Computed values

4H-gallium selenide, 2D sheet, 4-layer
functional: PBE0@PBE
conduction band minimum below the vacuum level: 3.5 eV
lab value: GaSe (phase not stated): electron affinity 3.35 eV